With r²SCAN ΔSCF on r²SCAN+rVV10 geometries, we obtain for a C atom (in C2H5; bonded to 2 H and C, and to Ir of the surface) of reacted GaEt3 (split into C2H5Ga (on Ir and O), C2H5 (on O) and C2H5 (on Ir)) on Ir(111) with one fcc-bound O atom per four top-layer Ir atoms (2×2 periodicity) (coverage 0.98 per nm²) (remark: its lab check passed, but had no case like this; other products may be lower) a C 1s core-electron binding energy (CEBE) from E$_{F}$ on a scale anchored to one measured line of 282.67 eV. Calculations on SiH$_{2}$SiH$_{2}$ adsorbed on the Ni/Si termination of NiSi(111) with r²SCAN+rVV10//rev-vdW-DF2 (remark: the same calculation in rev-vdW-DF2 missed its lab check) yield an E$_{form}$ using SiH$_{4}$ gas and H$_{2}$ gas as references of -1.55 eV. Calculations on the reaction CHFClI(g) → CHClI(g) + F(g) with ωB97M-V//ωB97X-D3(BJ) (remark: not checked against measurements) yield a BDE at 0 K of 4.57 eV. With hybrid DFT (HSE06), we obtain for La$_{\mathrm{Si}}$ in Si$_{2}$ON$_{2}$ (Cmc2$_{1}$) (remark: the carriers may be the host's own; less sure for a partly filled d or f shell; the host's gap may be too narrow; not checked against measurements) an acceptor ionization energy (0/-) of 1.90 eV, an E$_{c}$ − ε(0/-) of 4.70 eV, an ε(-/3-) − E$_{v}$ of 6.13 eV and an E$_{c}$ − ε(-/3-) of 0.47 eV. Calculations on dissociative electron ionisation of an isolated PtOF$_{2}$ molecule into PtOF⁺, atomic fluorine and 2 outgoing electrons with B2GP-PLYP-D3(BJ)//ωB97X-D3(BJ) (remark: not checked against measurements; spin-contaminated) yield a reaction threshold energy from thermochemistry at 0 K of 13.74 eV. Calculations on perovskite-type NdAlO$_{3}$ (stress-free, space group Pnma, pseudocubic axes a ≤ b ≤ c, single domain at 0 K and fixed strain) with DFT (PBEsol) (remark: functionals give different space groups) yield an average total (electronic + ionic) dielectric constant of 22.1, a static k-value in the a direction of 20.4, a static dielectric constant along b of 23.0 and a total (ionic + electronic) dielectric constant in the c direction of 23.0. Calculations on the gas-phase abstraction ZrCl4 + H → ZrCl3 + HCl with transition-state theory with Eckart tunneling on PW6B95-D3(BJ)//ωB97X-D3(BJ) (remark: not checked against measurements) yield a log10 of the bimolecular rate constant in cm³/(molecule·s) at 100 °C (high-pressure limit) of -16.3, a log10 of the bimolecular rate constant in cm³/(molecule·s) at 200 °C (high-pressure limit) of -14.9, a log10 of the bimolecular rate constant in cm³/(molecule·s) at 300 °C (high-pressure limit) of -14.0 and a log10 of the bimolecular rate constant in cm³/(molecule·s) at 400 °C (high-pressure limit) of -13.3. Calculations on the gas-phase reaction Zn(OiPr)2 + H2S → Zn(OiPr)(SH) + iPrOH with ωB97M(2)//PBE0-D3(BJ) (remark: not checked against measurements; the reactants first form a complex; the barrier from the reactants' complex may be much higher) yield an enthalpy of activation at 298 K (one step, relative to separated reactants) of -13.3 kJ mol⁻¹. Calculations on 1,3-cyclohexadiene adsorbed on Ru(10-11) (chd: 1,3-cyclohexadiene) with detailed balance with unit sticking on rev-vdW-DF2 (remark: this method missed its lab check on binding energies; some starts fell apart, so it may be short-lived) yield a log₁₀ of the desorption rate coefficient in s⁻¹ at 200 °C of -10.9, a log₁₀ of the desorption rate coefficient in s⁻¹ at 300 °C of -5.8 and a log₁₀ of the desorption rate coefficient in s⁻¹ at 400 °C of -2.2. Calculations on C on O's site in a stack of monoclinic HfO2(010) between TiN(001) electrodes with 3.7 more O per nm² (2.2 Å from the electrode's outer plane at interface 1, at a site bonded to 2 Hf + 1 Ti, 9.4×10¹³ per cm²) with DFT (r2SCAN) (remark: one site in one model; not checked against measurements) yield a defect formation energy at the Fermi energy of the electrode relative to graphite and O$_{2}$ molecules of 6.77 eV. Calculations on a neutral Cu atom interacting with a neutral Sr atom in vacuum (lowest electronic state found, head-on collision, by centre-of-mass energy) with scalar-relativistic Hartree-Fock (remark: not checked against measurements) yield a turning-point distance for a collision energy of 1000 eV of 0.599 Å and a turning-point distance for a collision energy of 3000 eV of 0.4171 Å. With DFT (r2SCAN), we obtain for a free-standing 2.36 nm thick (001) film of NbAs (I41md) (16 atomic layers, unlike faces with the top one Nb-terminated, 300 K, current along the more conductive in-plane <100> axis) (remark: not checked against measurements; magnetic here, unlike the bulk, perhaps spuriously) a width-normalized ballistic conductance at ΔE$_{F}$ = -0.2 eV of 9.19 G₀/nm, a width-normalized ballistic conductance at ΔE$_{F}$ = -0.1 eV of 8.02 G₀/nm, a width-normalized ballistic conductance at ΔE$_{F}$ = +0.1 eV of 5.02 G₀/nm and a width-normalized ballistic conductance at ΔE$_{F}$ = +0.2 eV of 5.57 G₀/nm.